Calculated properties

At the ωB97X-D3(BJ) level, the transition state of the gas-phase abstraction Ru(MeCp)2 + OH → Ru(cyclo[C(CH2)CHCHCHCH])(MeCp) + H2O (on the doublet surface) shows a d(C–H) of the breaking bond of 1.21 angstrom, a Mayer bond order for the C-H bond being cleaved of 0.70, a r(O–H) for the bond being formed of 1.34 angstrom and a Mayer bond order of the incipient O···H bond of 0.34.

At the r²SCAN level, hexagonal wurtzite GaN with 4.17% anion-site As doping (monodomain state, Ga$_{48}$N$_{46}$As$_2$ cell at its equilibrium lattice parameters) (remark: not checked against measurements) shows an elastic constant C$_{11}$ of 342 GPa, an elastic constant C$_{12}$ of 125 GPa, an elastic constant C$_{13}$ of 90 GPa, an elastic constant C$_{33}$ of 379 GPa and an elastic constant C$_{44}$ of 93 GPa.

At the HSE06-D3(BJ)//r²SCAN+rVV10 with a ωB97M-V cluster correction level, the reaction Ta-N-H* + TaCl5 → Ta-N-TaCl4* + HCl (next cycle's ligand exchange; following N-H* + TaCl5 → N-TaCl4* + HCl and then N-TaCl4* + NH3 → N-TaCl3(NH2)* + HCl and then N-TaCl3(NH2)* + NH3 → N-TaCl2(NH2)2* + HCl and then N-TaCl2(NH2)2* + NH3 → N-TaCl(NH2)3* + HCl and then N-TaCl(NH2)3* + NH3 → N-Ta(NH2)4* + HCl; the grafted Ta is bonded to one NH of the surface) on β-Si$_3$N$_4$(0001) with NH$_2$ at 6.0 × 10¹⁴ cm⁻² and NH at 6.0 × 10¹⁴ cm⁻² (1.50 nm² surface cell) (remark: r2SCAN+rVV10 missed its lab check on barriers; a lower path may exist; the saddle may be that of another motion) shows a ΔE‡ relative to the adsorbed reactants of 0.63 eV, an E$_{TS}$ relative to the separated reactants of -1.63 eV, a backward barrier from an intermediate of 0.25 eV and an overall energy barrier including desorption (largest rise from any state to a subsequent one) of 0.99 eV.

According to r²SCAN, vanadium substituting for Zn in wurtzite zinc monoxide (total magnetization (μB): 0 for q = +3, 1 for q = +2) has an offset ΔQ of the potential energy curve minima for charge states +3 and +2 of 2.07 amu^½ Å and a maximum ionic displacement between the +3 and +2 charge states of 0.09 angstrom.

At the LAK with a full core hole on r²SCAN geometries level, an O atom (neighbours Ga at 1.89 Å (which has 4 O), Zn at 1.95 Å (4 O), Ga at 1.95 Å (5 O); 2.87 Å from the defect) at an O vacancy (charge +2; the missing O was bonded to 1 In, 1 Ga and 2 Zn; nearest metals Zn at 2.6 Å, Zn at 2.9 Å, Ga at 3.1 Å, In at 3.1 Å and In at 3.4 Å) in amorphous indium gallium zinc oxide with an atomic ratio of In:Ga:Zn = 3:1:2 (spectrum broadened by 1 eV, photon energies calibrated using the experimental ZnO peak) (remark: not checked against measurements; a learned potential made the glass; includes a lasting rearrangement of the glass) shows an O K-edge absorption intensity at the top of peak 1 of 3 (as a cross section) of 1.24 Mb, an O K-edge XAS intensity at the top of peak 2 of 3 (as a cross section) of 0.79 Mb and an O K-edge XAS peak height (absolute cross section, 3rd of 3 peaks) of 0.42 Mb.

At the HSE06-D3(BJ)//r²SCAN+rVV10 level, the etch step (*CH2)SiF3 + H2O(g) → *CH3 + SiF3(OH)(g) (H2O breaking the last Si-C back bond) on SiO$_2$(101) surface in the α-cristobalite phase with a silanol number of 4.9 OH/nm² (single silanols) (1.63 nm² supercell) (remark: r2SCAN+rVV10 missed its lab check on barriers) shows a reaction barrier measured from the adsorbed initial state of 2.08 eV, a barrier height relative to the separated reactants of 1.51 eV and a transition-state energy relative to the adsorbed products of 2.77 eV.

According to r²SCAN+rVV10//rev-vdW-DF2, CH2OH adsorbed on Mo(110) precovered with 1.7 C6H6 per nm² (1.75 nm² cell) (remark: the same calculation in rev-vdW-DF2 missed its lab check on clean surfaces) has a ΔE$_f$ (vs. CH$_4$(g), H$_2$O(g), H$_2$(g)) of 0.55 eV.

At the r²SCAN+rVV10 level, the reaction Si-O + CH3OH → Si-OCH3 + H-O of one molecule with one Si-O bond in H-free amorphous silicon oxycarbide with 9 at.% C (Si$_{42}$C$_{10}$O$_{64}$ model) (in the transition state, for a 1.66 Å bond chosen as representative, where the Si under attack is bound to 3 O and 1 C and the departing O to 2 Si at 129° to the bond) (remark: the glass is a bond-switching model) shows an imaginary normal-mode frequency with the remainder of the glass matrix immobilized of 631 1/cm, a Si···O separation of the attacked centre and the leaving atom of 2.01 angstrom, a Si–O_mol distance at the attacked Si of 1.83 angstrom, a separation of the migrating hydrogen from the molecule-derived oxygen of 1.26 angstrom and a distance of the transferred hydrogen atom from the leaving oxygen atom of 1.13 angstrom.

According to PBEsol on HSE06 geometries, a complex of Sb on a lattice site and Au on a lattice site in diamond cubic elemental silicon (charge +1, spin 1/2, about Cs symmetry, nucleus: Si with 3 Si at 2.31 to 2.40 Å and 1 Au at 2.41 Å, 4.02 Å from the atom with the most spin, mean of 2 alike) (remark: the ground state is unsure) has a spin-up minus spin-down electron count in the atom's Voronoi cell of 0.049 electrons.

According to r²SCAN on r²SCAN+rVV10 geometries, a Cl atom (in ClF; bonded to F, and to O of the surface) of reacted ClF3 (split into ClF2 (on In and O) and F (on In)) on clean bixbyite In$_2$O$_3$(111) surface (adsorption density 0.56 nm⁻²) (remark: other products may be lower) has a Bader charge on Cl in the ground state of 1.21 e.

According to r²SCAN+rVV10, threefold-coordinated Si atom bonded to two Si and one O, close to the HfSiO$_4$/Si(001) interface (0.6 Å into the Si from interface 2, the lower (001) face of Si against HfSiO4, total charge 0, reaction: Si-Cl + H2O → Si-OH + HCl) (remark: one path at one site in one model; more than one step, with one saddle converged; not checked against measurements) has an energy of the activated complex (ref. charge-neutral passivated site alone and free H$_2$O) of 0.39 eV.

At the RPBE//rev-vdW-DF2 level, the reaction Co(iPr-dad)2(g) + 2 SiH4(g) → CoSi2(s) + 2 iPr-dad(g) + 4 H2(g) (iPr-dad: 1,4-diisopropyl-1,4-diazabutadiene) (remark: this method missed its lab check, putting depositions too far uphill) shows an electronic energy change of the reaction, ΔE of -1.68 eV, a reaction free energy at 200 °C with each gas at 1 bar of -3.72 eV, a reaction free energy at 300 °C with each gas at 1 bar of -4.11 eV and a reaction free energy at 400 °C with each gas at 1 bar of -4.50 eV.

At the HISS level, As-site Ga near the Al$_2$O$_3$/GaAs(001) interface with arsenic-terminated GaAs (1.5 Å into the GaAs from interface 2, the lower As-terminated (001) face of GaAs against Al2O3, at a site bonded to 1 Al + 1 As + 2 Ga) (remark: one site in one model; a metastable level in HSE06; includes a wider rearrangement of the stack; not converged with the cell's size; the same calculation in HSE06 missed its lab check) shows a (+2/+1) charge transition level above the VBM of GaAs of 0.56 eV and a (+1/0) charge transition level above the VBM of GaAs of 0.46 eV.

According to r²SCAN+rVV10//rev-vdW-DF2, the elementary step O$_3$* ⟶ O$_2$* + O* on an Ir(111) surface precovered with hexafluoroacetylacetonate at 1.9 nm⁻² (1.61 nm² cell, hfac: hexafluoroacetylacetonate) (remark: the same calculation in rev-vdW-DF2 missed its lab check on clean surfaces' barriers; the layer rearranges into a higher form than its reference, and a lower one may exist; an adsorbed state may be short-lived; it may split as it lands; no saddle, as the path falls straight to the products) has a proposed-path barrier height above the adsorbed initial state of 0.09 eV.

According to r²SCAN-D4/SMD//B3LYP-D4 with no outer waters, [HfF$_3$(H$_2$O)$_5$]⁺(aq) + F⁻(aq) ⇌ [HfF$_4$(H$_2$O)$_4$](aq) + H$_2$O (remark: the same calculation in ωB97M-V/SMD missed its lab check; the method's mean absolute error on like measurements is 10.1 log units; a structure keeps a stray imaginary mode) has a lg K for complex formation at 25 °C of 20.5.

At the vdW-DF2 level, CF2 adsorbed on bare IrO2(110) (coverage 0.83 per nm², intact) (remark: the same calculation in r2SCAN+rVV10 missed its lab check; the thin slab distorts; at best metastable, as a reacted form is lower in r2SCAN+rVV10) shows an E$_{ads}$ (negative for stable adsorption) of -2.68 eV.

At the RPBE//rev-vdW-DF2 level, Rh(EtCp)(chd) adsorbed on Rh(211) precovered with 11.2 H per nm² (1.78 nm² cell, chd: 1,3-cyclohexadiene) (remark: the same calculation in rev-vdW-DF2 missed its lab check on clean surfaces) shows an adsorption energy (negative values indicate binding) of 0.45 eV.

At the HSE06 ΔSCF on r²SCAN+rVV10 geometries level, a surface Ti atom (bonded to 5 O, and to O of the adsorbate; 1.5 Å below the adsorbate-free surface's top heavy atom) beside the adsorbed product of the step O-H* + Ti(OMe)4 → O-Ti(OMe)3* + MeOH on surface-hydroxylated anatase TiO$_2$(001) (4.7 OH_t/nm²) (adsorption density 0.78 nm⁻²) (remark: its lab check passed, but had no case like this; the real surface's full reconstruction is left out; the product may have lower forms; less sure for a transition metal in a compound) shows a Ti 2p3/2 chemical shift referenced to the substrate's own Ti 2p3/2 line of -0.12 eV.

According to GGA-PBEsol, Ga diffusion along the (10-12)[1-210] symmetric tilt grain boundary in hcp Ru (remark: the same calculation in r2SCAN missed its lab check; may depend on the cell's width) has a change in diffusion activation energy from bulk to boundary (direction of lowest activation energy) of -1.24 eV and an activation energy in the easiest direction minus the bulk value, plus the segregation energy of -1.90 eV.

At the r²SCAN+rVV10 level, the reaction Pb* + F* + Ga(NMe2)3(g) → Pb(NMe2)* + GaF(NMe2)2(g) at a top Pb atom (originally bonded to 7 F) on β-PbF2(111) (1.35 nm² cell) (remark: not checked against measurements; may include a rearrangement of the surface) shows an energy of reaction for ligand uptake of 0.76 eV.

At the r²SCAN molecular dynamics level, one impact of a neutral 50 eV Ar atom on fluorinated m-HfO$_2$($\bar{1}$11) slab with F coverage of 18.3 nm⁻² (incidence normal to the surface, impact site 0.1 Å from the uppermost Hf atom, passing 0.54 Å from F sitting 1.8 Å above the top and 0.10 Å from Hf sitting at the top, target at 0 K, depths relative to the host's topmost atom, positive down) (remark: one trajectory, not a mean) shows a distance from the impinging particle to its closest neighbor after 0.8 fs of simulation time of 3.22 angstrom, a distance from the impinging particle to its closest neighbor after 5 fs of simulation time of 2.58 angstrom, a distance from the impinging particle to its closest neighbor after 9.2 fs of simulation time of 1.96 angstrom, a distance from the impinging particle to its closest neighbor after 13.7 fs of simulation time of 1.46 angstrom, a distance from the impinging particle to its closest neighbor after 16.8 fs of simulation time of 1.38 angstrom and a distance from the impinging particle to its closest neighbor after 20.1 fs of simulation time of 1.63 angstrom.

At the rev-vdW-DF2 level, ethanoic acid adsorbed on the clean (100) face of TaC (molecular adsorption, coverage 0.78 nm⁻²) shows a shortest O_ads–Ta_surf bond distance of 2.06 angstrom.

According to r²SCAN ΔSCF, an In atom (neighbours O at 2.24, 2.24, 2.26, 2.28, 2.31 and 2.36 Å; H at 1.91 Å; nearest metal Ga at 3.33 Å; 1.91 Å from the defect) at an O vacancy holding one H (charge +1; as H on metal; the missing O was bonded to 4 In; nearest metals In at 2.0 Å, In at 2.3 Å, In at 2.4 Å, In at 2.5 Å and In at 3.3 Å) in amorphous In-Ga-O with In:Ga = 2:1 (remark: not checked against measurements; a learned potential made the glass; includes a lasting rearrangement of the glass; without the cell's charged background, about 0.2 eV higher per unit of positive charge) has an indium 3d core-level binding energy minus its mean value in the film without defects of 0.32 eV.

At the RPBE//rev-vdW-DF2 level, the reaction Ti(N(CH3)2)2Cl2(g) + 8 SiH2I2(g) → TiSi2(s) + 4 SiI4(g) + 2 CH3NCH2(g) + 2 SiH3Cl(g) + 6 H2(g) (remark: this method missed its lab check, putting depositions too far uphill) shows an electronic energy change of the reaction, ΔE of 3.19 eV, a reaction free energy at 200 °C with each gas at 1 bar of 0.51 eV, a reaction free energy at 300 °C with each gas at 1 bar of 0.05 eV and a reaction free energy at 400 °C with each gas at 1 bar of -0.42 eV.